DFT results

We ran r2SCAN+SOC on Zr7As4 in C2/m (r2SCAN structure, axes b < c < a) and found that its product ρλ of resistivity and mean free path (constant mean free path, from the conductivity's mean over directions) is 28.9 ×10⁻¹⁶ Ω m². When Mg2Cu in Fddd (with a the shortest axis and c the longest) is calculated with TASK (remark: not checked against measurements), the product ρλ of resistivity and mean free path (constant mean free path, along a) is 13.5 ×10⁻¹⁶ Ω m², the product ρλ of resistivity and mean free path (constant mean free path, along b) is 15.9 ×10⁻¹⁶ Ω m², the product ρλ of resistivity and mean free path (constant mean free path, along c) is 20.4 ×10⁻¹⁶ Ω m² and the product ρλ of resistivity and mean free path (constant mean free path, averaged over directions) is 16.1 ×10⁻¹⁶ Ω m². When Heusler ScNi₂In is calculated with PBEsol (remark: not checked against measurements), the product ρλ of resistivity and mean free path (constant mean free path) is 9.07 ×10⁻¹⁶ Ω m². When rhombohedral silver antimony telluride (r2SCAN lattice parameters and atomic positions) is calculated with r²SCAN (remark: without dispersion, so weakly bound layers or chains may lie too far apart; the lattice has imaginary phonons at 295 K in one or more functionals), the product ρλ of resistivity and mean free path (constant mean free path, along a) is 46.4 ×10⁻¹⁶ Ω m², the product ρλ of resistivity and mean free path (constant mean free path, along c) is 47.6 ×10⁻¹⁶ Ω m² and the product ρλ of resistivity and mean free path (constant mean free path, from the conductivity's mean over directions) is 46.8 ×10⁻¹⁶ Ω m². When L21 Ru₂NbAl (r2SCAN lattice parameters and atomic positions) is calculated with LAK (remark: its Fermi surface is small, so slight doping could change this greatly; it has a gap, or nearly one, in some functional, so may be no metal), the product ρλ of resistivity and mean free path (constant mean free path) is 457 ×10⁻¹⁶ Ω m². We ran r2SCAN+SOC on BaPtSn₃ in I4mm (r2SCAN lattice parameters and atomic positions) and found that its product ρλ of resistivity and mean free path (constant mean free path, along a) is 22.3 ×10⁻¹⁶ Ω m², its product ρλ of resistivity and mean free path (constant mean free path, along c) is 26.2 ×10⁻¹⁶ Ω m² and its product ρλ of resistivity and mean free path (constant mean free path, from the conductivity's mean over directions) is 23.4 ×10⁻¹⁶ Ω m². When CaSn₃ in Pm3̄m (r2SCAN lattice parameters and atomic positions) is calculated with PBEsol (remark: the lattice has imaginary phonons at 295 K in one or more functionals), the product ρλ of resistivity and mean free path (constant mean free path) is 20.8 ×10⁻¹⁶ Ω m². We ran HSE06 on Na₂Au in I4/mcm (r2SCAN lattice parameters and atomic positions) and found that its product ρλ of resistivity and mean free path (constant mean free path, along a) is 23.6 ×10⁻¹⁶ Ω m², its product ρλ of resistivity and mean free path (constant mean free path, along c) is 9.09 ×10⁻¹⁶ Ω m² and its product ρλ of resistivity and mean free path (constant mean free path, from the conductivity's mean over directions) is 15.4 ×10⁻¹⁶ Ω m². When Nb₄CuSi in P4/mcc (r2SCAN lattice parameters and atomic positions) is calculated with PBEsol, the product ρλ of resistivity and mean free path (constant mean free path, along a) is 18.9 ×10⁻¹⁶ Ω m², the product ρλ of resistivity and mean free path (constant mean free path, along c) is 9.41 ×10⁻¹⁶ Ω m² and the product ρλ of resistivity and mean free path (constant mean free path, from the conductivity's mean over directions) is 14.1 ×10⁻¹⁶ Ω m². We ran LAK on A15 V3As in Pm-3n (r2SCAN structure) and found that its product ρλ of resistivity and mean free path (constant mean free path) is 25.3 ×10⁻¹⁶ Ω m². When La₂IrIn₈ in P4/mmm (r2SCAN lattice parameters and atomic positions) is calculated with HSE06, the product ρλ of resistivity and mean free path (constant mean free path, along a) is 14.4 ×10⁻¹⁶ Ω m², the product ρλ of resistivity and mean free path (constant mean free path, along c) is 35.8 ×10⁻¹⁶ Ω m² and the product ρλ of resistivity and mean free path (constant mean free path, from the conductivity's mean over directions) is 18.0 ×10⁻¹⁶ Ω m². When AuCu3-type MgPd₃ (r2SCAN lattice parameters and atomic positions) is calculated with HSE06, the product ρλ of resistivity and mean free path (constant mean free path) is 9.26 ×10⁻¹⁶ Ω m². We ran LAK on Y4C5 in Pbam (r2SCAN structure, axes c < a < b) and found that its product ρλ of resistivity and mean free path (constant mean free path, along a) is 26.4 ×10⁻¹⁶ Ω m², its product ρλ of resistivity and mean free path (constant mean free path, along b) is 23.6 ×10⁻¹⁶ Ω m², its product ρλ of resistivity and mean free path (constant mean free path, along c) is 16.3 ×10⁻¹⁶ Ω m² and its product ρλ of resistivity and mean free path (constant mean free path, from the conductivity's mean over directions) is 21.2 ×10⁻¹⁶ Ω m². When half-Heusler MgPdSb in F4̄3m is calculated with LAK (remark: not checked against measurements), the product ρλ of resistivity and mean free path (constant mean free path) is 11.4 ×10⁻¹⁶ Ω m². When Sc₂BC₂ in I4/mmm (r2SCAN lattice parameters and atomic positions) is calculated with HSE06, the product ρλ of resistivity and mean free path (constant mean free path, along a) is 21.0 ×10⁻¹⁶ Ω m², the product ρλ of resistivity and mean free path (constant mean free path, along c) is 11.2 ×10⁻¹⁶ Ω m² and the product ρλ of resistivity and mean free path (constant mean free path, from the conductivity's mean over directions) is 16.3 ×10⁻¹⁶ Ω m². We ran LAK on CrB-type vanadium monoboride (remark: not checked against measurements) and found that its product ρλ of resistivity and mean free path (constant mean free path, along a) is 18.3 ×10⁻¹⁶ Ω m², its product ρλ of resistivity and mean free path (constant mean free path, along b) is 12.2 ×10⁻¹⁶ Ω m², its product ρλ of resistivity and mean free path (constant mean free path, along c) is 11.9 ×10⁻¹⁶ Ω m² and its product ρλ of resistivity and mean free path (constant mean free path, averaged over directions) is 13.6 ×10⁻¹⁶ Ω m². When SrNiSi₃ in I4mm (r2SCAN lattice parameters and atomic positions) is calculated with PBEsol, the product ρλ of resistivity and mean free path (constant mean free path, along a) is 12.7 ×10⁻¹⁶ Ω m², the product ρλ of resistivity and mean free path (constant mean free path, along c) is 22.5 ×10⁻¹⁶ Ω m² and the product ρλ of resistivity and mean free path (constant mean free path, from the conductivity's mean over directions) is 14.9 ×10⁻¹⁶ Ω m². We ran r²SCAN on Y4Rh9Si5 in R-3m (r2SCAN structure) and found that its product ρλ of resistivity and mean free path (constant mean free path, along a) is 30.8 ×10⁻¹⁶ Ω m², its product ρλ of resistivity and mean free path (constant mean free path, along c) is 11.8 ×10⁻¹⁶ Ω m² and its product ρλ of resistivity and mean free path (constant mean free path, from the conductivity's mean over directions) is 20.0 ×10⁻¹⁶ Ω m². We ran r²SCAN on SrIn3 in P63/mmc (r2SCAN structure) and found that its product ρλ of resistivity and mean free path (constant mean free path, along a) is 17.0 ×10⁻¹⁶ Ω m², its product ρλ of resistivity and mean free path (constant mean free path, along c) is 10.0 ×10⁻¹⁶ Ω m² and its product ρλ of resistivity and mean free path (constant mean free path, from the conductivity's mean over directions) is 13.8 ×10⁻¹⁶ Ω m². When MgAg₂Cd in Fm3̄m is calculated with r²SCAN (remark: not checked against measurements), the product ρλ of resistivity and mean free path (constant mean free path) is 9.37 ×10⁻¹⁶ Ω m². When LiPt in P6̄m2 (r2SCAN lattice parameters and atomic positions) is calculated with r2SCAN+SOC, the product ρλ of resistivity and mean free path (constant mean free path, along a) is 7.82 ×10⁻¹⁶ Ω m², the product ρλ of resistivity and mean free path (constant mean free path, along c) is 37.2 ×10⁻¹⁶ Ω m² and the product ρλ of resistivity and mean free path (constant mean free path, from the conductivity's mean over directions) is 10.6 ×10⁻¹⁶ Ω m². We ran LAK on LaRuSi₃ in I4mm (r2SCAN lattice parameters and atomic positions) and found that its product ρλ of resistivity and mean free path (constant mean free path, along a) is 20.6 ×10⁻¹⁶ Ω m², its product ρλ of resistivity and mean free path (constant mean free path, along c) is 12.5 ×10⁻¹⁶ Ω m² and its product ρλ of resistivity and mean free path (constant mean free path, from the conductivity's mean over directions) is 17.0 ×10⁻¹⁶ Ω m². When CsCl-type RhGa (r2SCAN lattice parameters and atomic positions) is calculated with LAK, the product ρλ of resistivity and mean free path (constant mean free path) is 14.8 ×10⁻¹⁶ Ω m². When delta′-Al3Li in Pm-3m (r2SCAN structure) is calculated with PBEsol, the product ρλ of resistivity and mean free path (constant mean free path) is 7.97 ×10⁻¹⁶ Ω m². We ran TASK on AlB2 in P6/mmm (remark: not checked against measurements) and found that its product ρλ of resistivity and mean free path (constant mean free path, along a) is 12.1 ×10⁻¹⁶ Ω m², its product ρλ of resistivity and mean free path (constant mean free path, along c) is 7.06 ×10⁻¹⁶ Ω m² and its product ρλ of resistivity and mean free path (constant mean free path, averaged over directions) is 9.78 ×10⁻¹⁶ Ω m². When LuCu₄Al₈ in I4/mmm (r2SCAN lattice parameters and atomic positions) is calculated with HSE06, the product ρλ of resistivity and mean free path (constant mean free path, along a) is 17.5 ×10⁻¹⁶ Ω m², the product ρλ of resistivity and mean free path (constant mean free path, along c) is 17.7 ×10⁻¹⁶ Ω m² and the product ρλ of resistivity and mean free path (constant mean free path, from the conductivity's mean over directions) is 17.6 ×10⁻¹⁶ Ω m². We ran LAK on CaAg₂ in Imma (r²SCAN geometry, a < b < c setting) and found that its product ρλ of resistivity and mean free path (constant mean free path, along a) is 12.0 ×10⁻¹⁶ Ω m², its product ρλ of resistivity and mean free path (constant mean free path, along b) is 19.3 ×10⁻¹⁶ Ω m², its product ρλ of resistivity and mean free path (constant mean free path, along c) is 15.8 ×10⁻¹⁶ Ω m² and its product ρλ of resistivity and mean free path (constant mean free path, from the conductivity's mean over directions) is 15.1 ×10⁻¹⁶ Ω m². We ran r²SCAN on LuZn₁₂ in I4/mmm (r2SCAN lattice parameters and atomic positions) and found that its product ρλ of resistivity and mean free path (constant mean free path, along a) is 19.6 ×10⁻¹⁶ Ω m², its product ρλ of resistivity and mean free path (constant mean free path, along c) is 11.0 ×10⁻¹⁶ Ω m² and its product ρλ of resistivity and mean free path (constant mean free path, from the conductivity's mean over directions) is 15.5 ×10⁻¹⁶ Ω m². When lithium monoboride (LiB) in P6₃/mmc is calculated with LAK (remark: not checked against measurements; the lattice has imaginary phonons at 295 K in one or more functionals), the product ρλ of resistivity and mean free path (constant mean free path, along a) is 66.0 ×10⁻¹⁶ Ω m², the product ρλ of resistivity and mean free path (constant mean free path, along c) is 7.14 ×10⁻¹⁶ Ω m² and the product ρλ of resistivity and mean free path (constant mean free path, averaged over directions) is 17.6 ×10⁻¹⁶ Ω m². We ran LAK on SrAg₄Sb₂ in R3̄m (r2SCAN lattice parameters and atomic positions) and found that its product ρλ of resistivity and mean free path (constant mean free path, along a) is 69.2 ×10⁻¹⁶ Ω m², its product ρλ of resistivity and mean free path (constant mean free path, along c) is 89.9 ×10⁻¹⁶ Ω m² and its product ρλ of resistivity and mean free path (constant mean free path, from the conductivity's mean over directions) is 75.0 ×10⁻¹⁶ Ω m². We ran HSE06 on Sc2Os5B4 in Pbam (r2SCAN structure, axes c < a < b) (remark: its Fermi surface is small, so slight doping could change this greatly) and found that its product ρλ of resistivity and mean free path (constant mean free path, along a) is 347 ×10⁻¹⁶ Ω m², its product ρλ of resistivity and mean free path (constant mean free path, along b) is 108 ×10⁻¹⁶ Ω m², its product ρλ of resistivity and mean free path (constant mean free path, along c) is 151 ×10⁻¹⁶ Ω m² and its product ρλ of resistivity and mean free path (constant mean free path, from the conductivity's mean over directions) is 160 ×10⁻¹⁶ Ω m². We ran r2SCAN+SOC on BaPdGe₃ in I4mm (r2SCAN lattice parameters and atomic positions) and found that its product ρλ of resistivity and mean free path (constant mean free path, along a) is 14.4 ×10⁻¹⁶ Ω m², its product ρλ of resistivity and mean free path (constant mean free path, along c) is 22.3 ×10⁻¹⁶ Ω m² and its product ρλ of resistivity and mean free path (constant mean free path, from the conductivity's mean over directions) is 16.3 ×10⁻¹⁶ Ω m².